Computed values

Calculations on BaCuScS3 (Cmcm) with HSE06 with spin-orbit coupling where it matters, at 300 K yield a hole density-of-states effective mass (HSE06) of 0.81 mₑ.